Calculated properties

HSE06 hybrid DFT gives ZrTiSnSe6 (P3m1) (remark: doubtful: it includes the strain energy of another functional's geometry) an enthalpy of formation of -1.04 eV/atom.